Crystal & Space group & Case & Theory & Remark & Result \\
\hline
the reaction CH2NH2* → CHNH2* + H* on Al/Ru-terminated RuAl(110) & - & - & harmonic transition-state theory on optB88-vdW//rev-vdW-DF2 & the same calculation in rev-vdW-DF2 missed its lab check on barriers & log10 k$_{fwd}$ (s⁻¹) at 200 °C 9.8; log10 k$_{fwd}$ (s⁻¹) at 300 °C 10.3; log10 k$_{fwd}$ (s⁻¹) at 400 °C 10.7; log10 of the reverse rate coefficient in s⁻¹ per surface site at 300 °C, for unit coverages of the reacting species 7.5 \\
HfC & Fm-3m & Nb migration by the vacancy mechanism, on Hf's site, paired with a vacancy of Hf, rich limits set by the pure elements or spontaneous vacancies, ignoring other compounds & PBEsol on r2SCAN geometries & the same calculation in r2SCAN missed its lab check; diffusion in real samples may be far faster & Hf-rich activation energy for diffusion via equilibrium vacancies 14.24 eV; C-rich activation energy for diffusion via equilibrium vacancies 13.02 eV \\
SiO$_2$/relaxed Si$_{0.25}$Ge$_{0.75}$(001) & - & Ge atom (bonded to 1 F at 1.76 Å, 2 Si at 2.37 to 2.44 Å and 1 Ge at 2.47 Å; bonded to the added F; 1.5 Å into the Si0.25Ge0.75 from the interface) at a Ge dangling bond (backed by two Si and one Ge) with added F (charge 0; 0.6 Å into the Si0.25Ge0.75 from the interface) in a stack & r2SCAN ΔSCF on HSE06 geometries & atoms' shifts narrowly missed their lab check; one small model of the interface; the alloy is an ordered stand-in & defect-induced shift in the Ge 2p binding energy of the same atom 0.61 eV \\
EtSH adsorbed on bare α-Al2O3(1-102) & - & molecular adsorbate, areal density 0.82 nm⁻² & HSE06-D3//r2SCAN+rVV10 & not checked against measurements; at best metastable, as a reacted form is lower in r2SCAN+rVV10 & adsorption energy E$_{ads}$ (negative = exothermic) -1.41 eV \\
the aqueous cleavage of the Si-N bond of Si(NH2)2(OH)-N(SiH3)2 (a cluster model of silicon nitride) by HF with HCl & - & 3 further explicit waters, etchant at 1 mol/L, its parts already together, associative path & r2SCAN-D4/SMD//B3LYP-D4 & this method missed its lab check; probably overstates the barrier, as another protonated group would leave first; ωB97M-V's Si-N barriers are far below those from measured etch rates & ΔG‡ at 25 °C (maximum rise in G from the reactants or any prior minimum) 51.8 kJ/mol; log10 of the reaction rate per bond in 1/s from the Eyring equation at 25 °C with the preassociated etchant complex at 1 M 3.7 \\
wurtzite GaN & #186 & $\mathrm{Ru_{Ga}}$, charge -1, spin 2, about Cs symmetry, nucleus: Ru with 4 N at 2.13 to 2.16 Å, part of the defect and with the most spin & r2SCAN on HSE06 geometries & not checked against measurements; the ground state is unsure & ¹⁰¹Ru nuclear quadrupole coupling constant e²qQ/h 212 MHz \\
hydrogen interstitial defect in amorphous In-Hf-Zn oxide of metal composition In:Hf:Zn = 3:1:2 & - & -1 charge state, OH with O bonded to In×2 (2.18/2.22 Å), d(H···O) = 2.87 Å to the next O & r2SCAN meta-GGA & a learned potential made the glass; this method's wavenumbers just missed their lab check & harmonic wavenumber of the O–H stretching mode 3553 1/cm; length of the O–H bond 0.972 Å; q$_{Bader}$(H) 0.51 e \\
diamond cubic Si & #227 & nearest-neighbor $\mathrm{Se_{Si}}$–$\mathrm{Cl_{i}}$ pair, ground-state structure at each charge state q & DD-r2SCAN & - & relaxation volume in charge state +1 with the Fermi level at the valence band maximum 23.8 Å^3; relaxation volume ΔV$_{rel}$ of the +1 charge state, Fermi energy at the conduction band edge 21.1 Å^3; lower bound over defect orientations of the formation energy change per unit tensile biaxial strain in the (001) plane, charge +1, Fermi level at VBM -207 meV/%; largest (most positive) strain derivative of the formation energy among defect orientations, (001) biaxial tension, charge state +1, Fermi level at the valence band maximum -176 meV/%; rate of change of the formation energy with uniaxial-stress tensile strain along [110], q = +1, Fermi energy at the valence band edge, lowest value over orientations -214 meV/%; max. dE_f/dε over orientations (uniaxial stress ∥ [110], tensile ε > 0, q = +1, E$_F$ = E$_{VBM}$) 20 meV/% \\
Si-doped GaAlAs$_2$ (P-4m2, 1.56% of As sites substituted, 3.4×10²⁰ cm⁻³) & - & ordered alloy, periodic array of neutral dopants, at the undoped r2SCAN lattice, site symmetry mm2 & r2SCAN meta-GGA & not checked against measurements & mean bond distance between the silicon atom and its first neighbours 2.399 Å; minimum nearest-neighbour distance of Si 2.379 Å; maximum nearest-neighbor (NN) distance d$_{max}$ of Si 2.419 Å; off-site displacement of the silicon atom 0.00 Å; average nearest-neighbor distance of the replaced atom in the undoped crystal 2.457 Å \\
extra O atom at an interstitial site near the amorphous HfO$_2$/amorphous InGaZn$_4$O$_7$ interface & - & within the a-InGaZn$_4$O$_7$ film, 5.1 Å away from interface no. 2, (2 Ga, 2 Zn)-coordinated at net charge 0, (2 Ga, 2 Zn)-coordinated at net charge -2 & HISS & one site in one model; a metastable level in HSE06; the glass itself may hold the carrier; the defect moves or rebonds away from this site; the same calculation in HSE06 missed its lab check & (0/-1) charge transition level above the VBM of amorphous InGaZn$_4$O$_7$ 2.67 eV \\
amorphous SiO2 with 4.1 OH per nm² & - & band of the O-H stretch of weakly hydrogen-bonded OH bonded to Hf and Si (one mode per cell) at the reacting site before the step O-H* + (O)2HfCl2* → (O)3HfCl* + HCl (earlier: HfCl4 binds at O-H and loses Cl as HCl, then the grafted group loses Cl as HCl to another O-H), 1.5 nm² cell & rev-vdW-DF2 & such values missed their lab check in r2SCAN+rVV10; one small patch, and a learned potential made the glass & harmonic frequency ω 3505 1/cm \\
elementary step H$_2$O* → OH* + H* on the Ru(0001) surface precovered by 1.9 chd nm⁻² & - & 1.59 nm² cell, chd: 1,3-cyclohexadiene & rev-vdW-DF2 & this method missed its lab check on clean surfaces' barriers & energy barrier for the surface reaction from the adsorbed initial state 0.60 eV; activation energy of the reverse reaction from the separately adsorbed products 1.21 eV \\
gaseous SiMe2Ph & - & name: dimethyl(phenyl)silicon & binary-encounter-Bethe (BEB) theory on Hartree-Fock orbitals with an ωB97M-V threshold & this method missed its lab check & maximum total electron ionization cross section σ$_{max}$ 21.7 Å² \\
Ga$_2$O$_3$ & #12 & decohesion between adjacent (010) planes, β-gallia lattice (β = 104°, b the shortest and a the longest axis), cut across a 1.52 Å interlayer gap, both sides terminated with Ga and O together & r2SCAN meta-GGA & - & energy per unit area to pull the two half-crystals rigidly apart by 1.4 Å 3.950 J m⁻²; energy per unit area to pull the two half-crystals rigidly apart by 1.9 Å 4.503 J m⁻²; energy per unit area to pull the two half-crystals rigidly apart by 2.6 Å 4.827 J m⁻²; energy per unit area to pull the two half-crystals rigidly apart by 3.6 Å 4.963 J m⁻²; decohesion energy for complete rigid separation 5.013 J m⁻² \\
alpha-quartz GeO$_2$ & - & nearest-neighbor $\mathrm{Al_{Ge}}$–$\mathrm{H_{i}}$ pair, charge 0, atom: O with 1 H at 0.99 Å, 1 Ge at 1.82 Å and 1 Al at 1.89 Å, 1.0 Å from the defect & r2SCAN meta-GGA & - & net Bader charge on O in the ground state -1.38 e; defect-induced change in the Bader charge on oxygen -0.12 e \\
amorphous-phase InGaZnO$_4$ & - & Zn atom (neighbours O at 1.92, 1.98 and 2.14 Å; H at 1.64 Å; nearest metal Zn at 2.72 Å; 1.64 Å from the defect) at an O vacancy with one H 4.2 Å away (charge -1; as H on metal; the missing O was bonded to 2 In, 1 Ga and 1 Zn; the metals nearest to the vacant site are In at 1.6 Å, In at 2.0 Å, Zn at 2.2 Å, Ga at 3.3 Å and Ga at 3.4 Å) & HSE06 on r2SCAN geometries & such values missed their lab check; a learned potential made the glass; metals trap two of the electrons, and in HSE06 such forms are almost never as stable as charge +1; the sign means little, as η is near 1 & nuclear quadrupole coupling constant C_Q of ⁶⁷Zn 23.4 MHz; η (EFG) 0.95 \\
amorphous indium zinc oxide with an atomic In:Zn ratio of 1:5 & - & O atom (bonded to 1 In and 3 Zn; to 4 Zn without the defect; 2.21 Å from the defect) at an O vacancy (charge +2; the missing O was bonded to 4 Zn; nearest metals Zn at 2.2 Å, Zn at 2.2 Å, Zn at 2.3 Å, Zn at 2.6 Å and In at 2.9 Å) & r2SCAN meta-GGA & not checked against measurements; a learned potential made the glass; without the cell's charged background, about 0.2 eV higher per unit of positive charge; with the core hole its sign may differ & initial-state oxygen 1s core-electron binding energy minus its mean value in the film without defects 0.21 eV; initial-state O 1s core-level shift (CLS) from the same atom's binding energy in the pristine structure 0.14 eV \\
gaseous IrH(acac)Br(CO)2 & - & acac: acetylacetonate & ωB97X-D3(BJ) & - & dipole moment 4.32 D \\
elementary step SiH$_2$I$_2$* → SiHI$_2$* + H* on the Si termination of TaSi$_2$(10$\bar{1}$2) at 7.9 nm⁻² Br precoverage & - & 1.53 nm² surface supercell & rev-vdW-DF2 & not checked against measurements; the surface itself rearranges; an adsorbed state may be short-lived; it may split as it lands; the layer has a lower arrangement that the search missed; may include a further rebuilding of the surface & reaction energy relative to isolated adsorbed species, without coadsorbate interactions 0.50 eV \\
amorphous In-Ga-Zn oxide (In:Ga:Zn = 3:1:1) & - & O atom (bonded to 1 In, 1 Ga and 2 Zn; 2.92 Å from the defect) at interstitial H (charge -1; as H on metal; nearest metals In at 1.9 Å, In at 2.2 Å, Ga at 2.8 Å, Zn at 2.9 Å and In at 2.9 Å) & LAK on r2SCAN geometries & such values missed their lab check; a learned potential made the glass; usually not the lowest form at this charge & nuclear quadrupole coupling constant C_Q of ¹⁷O -2.96 MHz \\
rocksalt-structured AlN with 25% of its cation sites taken by Mg and 12.5% by V & - & fully relaxed Al$_{30}$Mg$_{12}$V$_6$N$_{48}$ supercell, one special quasi-random structure & r2SCAN+rVV10 & - & effective number of nearest neighbors of Al 5.8; mean bond distance of Al to its bonded neighbours 2.032 Å; effective number of nearest neighbors of V 4.6; mean bond distance of V to its bonded neighbours 1.918 Å; effective number of nearest neighbors of Mg 5.9; mean bond distance of Mg to its bonded neighbours 2.122 Å \\
the second intermediate in the aqueous cleavage of the Si-Ge bond of Si(GeH3)(OH)2-GeH3 (a cluster model of SiGe) by F⁻ & - & no further explicit waters, etchant at 1 mol/L, associative path; at this point: with the bond broken and a new group on the center & ωB97M-V/SMD//B3LYP-D4 & - & IAO partial charge of the central Si 1.62 e; q$_{IAO}$(leaving Ge) -0.39 e; Wiberg bond order (WBO) of the new silicon–fluorine bond 0.59 \\
polar orthorhombic (Pca21) ZrO$_2$ with Tb on 6.25% of the cation sites and compensating vacancies on 1.56% of the O sites & - & zero external stress, single Zr$_{30}$Tb$_2$O$_{63}$ SQS cell, concerted ferroelectric switching by O migration across the cation layers via Pbcm & HSE06 on r2SCAN+rVV10 geometries & 4f levels left out & theoretical band-gap energy (at the transition state) 4.63 eV \\
Pd$_2$Si & #189 & $\mathrm{Sb_{Pd}}$, most stable of the symmetry-inequivalent sites, chemical-potential limits from the pure elements or the onset of spontaneous vacancies, other compounds neglected & PBEsol on r2SCAN geometries & not checked against measurements & defect formation energy of dissolved Sb, Pd-rich chemical potentials, bulk Sb reference 2.02 eV; defect formation energy of dissolved Sb, Si-rich chemical potentials, bulk Sb reference 0.88 eV \\